{"formula": "an isolated pair of neutral Ca and Sc atoms", "case": "lowest electronic state found, classical scattering by the repulsive part of the potential, by centre-of-mass energy", "xc": "scalar-relativistic r2SCAN", "remark": "not checked against measurements", "transport cross section at 100 eV [Å²]": 3.48, "transport cross section at 300 eV [Å²]": 1.97, "transport cross section at 1000 eV [Å²]": 0.963, "transport cross section at 3000 eV [Å²]": 0.436}
{"formula": "free pair of neutral oxygen and niobium atoms", "case": "lowest electronic state obtained, classical binary collision, repulsive part of the potential only, energy in the centre-of-mass frame", "xc": "scalar-relativistic ωB97M-V", "remark": "not checked against measurements", "transport cross section at 100 eV [Å²]": 2.50, "transport cross section at 300 eV [Å²]": 1.58, "transport cross section at 1000 eV [Å²]": 0.792, "transport cross section at 3000 eV [Å²]": 0.355}
{"formula": "an isolated pair of neutral Mg and Zr atoms", "case": "lowest electronic state found, classical scattering by the repulsive part of the potential, by centre-of-mass energy", "xc": "scalar-relativistic PBE0", "remark": "not checked against measurements", "transport cross section at 100 eV [Å²]": 3.72, "transport cross section at 300 eV [Å²]": 2.04, "transport cross section at 1000 eV [Å²]": 0.992, "transport cross section at 3000 eV [Å²]": 0.462}
{"formula": "free pair of neutral silicon and xenon atoms", "case": "lowest electronic state obtained, classical binary collision, repulsive part of the potential only, energy in the centre-of-mass frame", "xc": "scalar-relativistic Hartree-Fock", "remark": "not checked against measurements", "transport cross section at 100 eV [Å²]": 4.72, "transport cross section at 300 eV [Å²]": 2.63, "transport cross section at 1000 eV [Å²]": 1.30, "transport cross section at 3000 eV [Å²]": 0.610}
{"formula": "free pair of neutral bromine and xenon atoms", "case": "lowest electronic state obtained, classical binary collision, repulsive part of the potential only, energy in the centre-of-mass frame", "xc": "scalar-relativistic LDA", "remark": "not checked against measurements", "transport cross section at 100 eV [Å²]": 5.52, "transport cross section at 300 eV [Å²]": 3.36, "transport cross section at 1000 eV [Å²]": 1.82, "transport cross section at 3000 eV [Å²]": 0.949}
{"formula": "free pair of neutral cadmium and gold atoms", "case": "lowest electronic state obtained, classical binary collision, repulsive part of the potential only, energy in the centre-of-mass frame", "xc": "scalar-relativistic r2SCAN", "remark": "not checked against measurements", "transport cross section at 100 eV [Å²]": 5.72, "transport cross section at 300 eV [Å²]": 3.74, "transport cross section at 1000 eV [Å²]": 2.14, "transport cross section at 3000 eV [Å²]": 1.21}
{"formula": "free pair of neutral carbon and tellurium atoms", "case": "lowest electronic state obtained, classical binary collision, repulsive part of the potential only, energy in the centre-of-mass frame", "xc": "scalar-relativistic ωB97M-V", "remark": "not checked against measurements", "transport cross section at 100 eV [Å²]": 2.99, "transport cross section at 300 eV [Å²]": 1.68, "transport cross section at 1000 eV [Å²]": 0.791, "transport cross section at 3000 eV [Å²]": 0.341}
{"formula": "free pair of neutral nickel and mercury atoms", "case": "lowest electronic state obtained, classical binary collision, repulsive part of the potential only, energy in the centre-of-mass frame", "xc": "scalar-relativistic MP2", "remark": "not checked against measurements; less sure, as one determinant describes the pair poorly; far from CCSD(T), as second order isn't enough", "transport cross section at 100 eV [Å²]": 4.61, "transport cross section at 300 eV [Å²]": 2.94}
{"formula": "free pair of neutral helium and bismuth atoms", "case": "lowest electronic state obtained, classical binary collision, repulsive part of the potential only, energy in the centre-of-mass frame", "xc": "scalar-relativistic r2SCAN", "remark": "not checked against measurements", "transport cross section at 100 eV [Å²]": 2.02, "transport cross section at 300 eV [Å²]": 1.03, "transport cross section at 1000 eV [Å²]": 0.436, "transport cross section at 3000 eV [Å²]": 0.172}
{"formula": "free pair of neutral beryllium and strontium atoms", "case": "lowest electronic state obtained, classical binary collision, repulsive part of the potential only, energy in the centre-of-mass frame", "xc": "scalar-relativistic MP2", "remark": "not checked against measurements; less sure, as one determinant describes the pair poorly", "transport cross section at 100 eV [Å²]": 2.43, "transport cross section at 300 eV [Å²]": 1.22, "transport cross section at 1000 eV [Å²]": 0.517, "transport cross section at 3000 eV [Å²]": 0.199}
{"formula": "free pair of neutral helium and technetium atoms", "case": "lowest electronic state obtained, classical binary collision, repulsive part of the potential only, energy in the centre-of-mass frame", "xc": "scalar-relativistic PBE0", "remark": "not checked against measurements", "transport cross section at 100 eV [Å²]": 1.55, "transport cross section at 300 eV [Å²]": 0.801, "transport cross section at 1000 eV [Å²]": 0.328, "transport cross section at 3000 eV [Å²]": 0.115}
{"formula": "free pair of neutral beryllium and yttrium atoms", "case": "lowest electronic state obtained, classical binary collision, repulsive part of the potential only, energy in the centre-of-mass frame", "xc": "scalar-relativistic CCSD(T)", "remark": "not checked against measurements; less sure, as one determinant describes the pair poorly", "transport cross section at 100 eV [Å²]": 2.36, "transport cross section at 300 eV [Å²]": 1.22, "transport cross section at 1000 eV [Å²]": 0.522, "transport cross section at 3000 eV [Å²]": 0.204}
{"formula": "free pair of neutral iron and bismuth atoms", "case": "lowest electronic state obtained, classical binary collision, repulsive part of the potential only, energy in the centre-of-mass frame", "xc": "scalar-relativistic LDA", "remark": "not checked against measurements", "transport cross section at 100 eV [Å²]": 4.75, "transport cross section at 300 eV [Å²]": 3.03, "transport cross section at 1000 eV [Å²]": 1.68, "transport cross section at 3000 eV [Å²]": 0.925}
{"formula": "an isolated pair of neutral N and Sn atoms", "case": "lowest electronic state found, classical scattering by the repulsive part of the potential, by centre-of-mass energy", "xc": "scalar-relativistic ωB97M-V", "remark": "not checked against measurements", "transport cross section at 100 eV [Å²]": 2.93, "transport cross section at 300 eV [Å²]": 1.69, "transport cross section at 1000 eV [Å²]": 0.829, "transport cross section at 3000 eV [Å²]": 0.369}
{"formula": "free pair of neutral lithium and tellurium atoms", "case": "lowest electronic state obtained, classical binary collision, repulsive part of the potential only, energy in the centre-of-mass frame", "xc": "scalar-relativistic PBE0", "remark": "not checked against measurements", "transport cross section at 100 eV [Å²]": 2.27, "transport cross section at 300 eV [Å²]": 1.20, "transport cross section at 1000 eV [Å²]": 0.501, "transport cross section at 3000 eV [Å²]": 0.199}
{"formula": "free pair of neutral indium and xenon atoms", "case": "lowest electronic state obtained, classical binary collision, repulsive part of the potential only, energy in the centre-of-mass frame", "xc": "scalar-relativistic r2SCAN", "remark": "not checked against measurements", "transport cross section at 100 eV [Å²]": 5.88, "transport cross section at 300 eV [Å²]": 3.72, "transport cross section at 1000 eV [Å²]": 2.11, "transport cross section at 3000 eV [Å²]": 1.13}
{"formula": "free pair of neutral cobalt and lutetium atoms", "case": "lowest electronic state obtained, classical binary collision, repulsive part of the potential only, energy in the centre-of-mass frame", "xc": "scalar-relativistic CCSD(T)", "remark": "not checked against measurements; less sure, as one determinant describes the pair poorly", "transport cross section at 100 eV [Å²]": 3.82, "transport cross section at 300 eV [Å²]": 2.54}
{"formula": "free pair of neutral iodine and osmium atoms", "case": "lowest electronic state obtained, classical binary collision, repulsive part of the potential only, energy in the centre-of-mass frame", "xc": "scalar-relativistic CCSD(T)", "remark": "not checked against measurements", "transport cross section at 100 eV [Å²]": 5.82, "transport cross section at 300 eV [Å²]": 3.83, "transport cross section at 1000 eV [Å²]": 2.20, "transport cross section at 3000 eV [Å²]": 1.23}
{"formula": "an isolated pair of neutral V and Te atoms", "case": "lowest electronic state found, classical scattering by the repulsive part of the potential, by centre-of-mass energy", "xc": "scalar-relativistic PBE0", "remark": "not checked against measurements", "transport cross section at 100 eV [Å²]": 4.68, "transport cross section at 300 eV [Å²]": 2.87, "transport cross section at 1000 eV [Å²]": 1.47, "transport cross section at 3000 eV [Å²]": 0.761}
{"formula": "an isolated pair of neutral Ar and Sb atoms", "case": "lowest electronic state found, classical scattering by the repulsive part of the potential, by centre-of-mass energy", "xc": "scalar-relativistic PBE0", "remark": "not checked against measurements", "transport cross section at 100 eV [Å²]": 4.70, "transport cross section at 300 eV [Å²]": 2.75, "transport cross section at 1000 eV [Å²]": 1.40, "transport cross section at 3000 eV [Å²]": 0.681}
{"formula": "free pair of neutral beryllium and zinc atoms", "case": "lowest electronic state obtained, classical binary collision, repulsive part of the potential only, energy in the centre-of-mass frame", "xc": "scalar-relativistic LDA", "remark": "not checked against measurements", "transport cross section at 100 eV [Å²]": 1.77, "transport cross section at 300 eV [Å²]": 0.943, "transport cross section at 1000 eV [Å²]": 0.395, "transport cross section at 3000 eV [Å²]": 0.156}
{"formula": "free pair of neutral zinc and platinum atoms", "case": "lowest electronic state obtained, classical binary collision, repulsive part of the potential only, energy in the centre-of-mass frame", "xc": "scalar-relativistic PBE0", "remark": "not checked against measurements", "transport cross section at 100 eV [Å²]": 4.53, "transport cross section at 300 eV [Å²]": 2.92, "transport cross section at 1000 eV [Å²]": 1.66, "transport cross section at 3000 eV [Å²]": 0.937}
{"formula": "free pair of neutral silicon and zirconium atoms", "case": "lowest electronic state obtained, classical binary collision, repulsive part of the potential only, energy in the centre-of-mass frame", "xc": "scalar-relativistic ωB97M-V", "remark": "not checked against measurements", "transport cross section at 100 eV [Å²]": 3.86, "transport cross section at 300 eV [Å²]": 2.27, "transport cross section at 1000 eV [Å²]": 1.08, "transport cross section at 3000 eV [Å²]": 0.512}
{"formula": "free pair of neutral silicon and scandium atoms", "case": "lowest electronic state obtained, classical binary collision, repulsive part of the potential only, energy in the centre-of-mass frame", "xc": "scalar-relativistic LDA", "remark": "not checked against measurements", "transport cross section at 100 eV [Å²]": 3.20, "transport cross section at 300 eV [Å²]": 1.82, "transport cross section at 1000 eV [Å²]": 0.794, "transport cross section at 3000 eV [Å²]": 0.350}
{"formula": "free pair of neutral vanadium and hafnium atoms", "case": "lowest electronic state obtained, classical binary collision, repulsive part of the potential only, energy in the centre-of-mass frame", "xc": "scalar-relativistic ωB97M-V", "remark": "not checked against measurements", "transport cross section at 100 eV [Å²]": 3.92, "transport cross section at 300 eV [Å²]": 2.55, "transport cross section at 1000 eV [Å²]": 1.47, "transport cross section at 3000 eV [Å²]": 0.792}
{"formula": "free pair of neutral xenon and tungsten atoms", "case": "lowest electronic state obtained, classical binary collision, repulsive part of the potential only, energy in the centre-of-mass frame", "xc": "scalar-relativistic LDA", "remark": "not checked against measurements", "transport cross section at 100 eV [Å²]": 5.89, "transport cross section at 300 eV [Å²]": 3.78, "transport cross section at 1000 eV [Å²]": 2.15, "transport cross section at 3000 eV [Å²]": 1.21}
{"formula": "free pair of neutral chlorine and hafnium atoms", "case": "lowest electronic state obtained, classical binary collision, repulsive part of the potential only, energy in the centre-of-mass frame", "xc": "scalar-relativistic Hartree-Fock", "remark": "not checked against measurements", "transport cross section at 100 eV [Å²]": 4.28, "transport cross section at 300 eV [Å²]": 2.58, "transport cross section at 1000 eV [Å²]": 1.34, "transport cross section at 3000 eV [Å²]": 0.693}
{"formula": "free pair of neutral nitrogen and iron atoms", "case": "lowest electronic state obtained, classical binary collision, repulsive part of the potential only, energy in the centre-of-mass frame", "xc": "scalar-relativistic PBE0", "remark": "not checked against measurements", "transport cross section at 100 eV [Å²]": 1.81, "transport cross section at 300 eV [Å²]": 1.10, "transport cross section at 1000 eV [Å²]": 0.543, "transport cross section at 3000 eV [Å²]": 0.227}
{"formula": "an isolated pair of neutral Sn and I atoms", "case": "lowest electronic state found, classical scattering by the repulsive part of the potential, by centre-of-mass energy", "xc": "scalar-relativistic MP2", "remark": "not checked against measurements", "transport cross section at 100 eV [Å²]": 5.80, "transport cross section at 300 eV [Å²]": 3.73}
{"formula": "an isolated pair of neutral Ta and Bi atoms", "case": "lowest electronic state found, classical scattering by the repulsive part of the potential, by centre-of-mass energy", "xc": "scalar-relativistic CCSD(T)", "remark": "not checked against measurements", "transport cross section at 100 eV [Å²]": 6.09, "transport cross section at 300 eV [Å²]": 3.96}
{"formula": "an isolated pair of neutral Ca and Sn atoms", "case": "lowest electronic state found, classical scattering by the repulsive part of the potential, by centre-of-mass energy", "xc": "scalar-relativistic CCSD(T)", "remark": "not checked against measurements", "transport cross section at 100 eV [Å²]": 4.73, "transport cross section at 300 eV [Å²]": 2.77, "transport cross section at 1000 eV [Å²]": 1.42, "transport cross section at 3000 eV [Å²]": 0.709}
{"formula": "an isolated pair of neutral N and Hg atoms", "case": "lowest electronic state found, classical scattering by the repulsive part of the potential, by centre-of-mass energy", "xc": "scalar-relativistic PBE0", "remark": "not checked against measurements", "transport cross section at 100 eV [Å²]": 2.98, "transport cross section at 300 eV [Å²]": 1.79, "transport cross section at 1000 eV [Å²]": 0.925, "transport cross section at 3000 eV [Å²]": 0.440}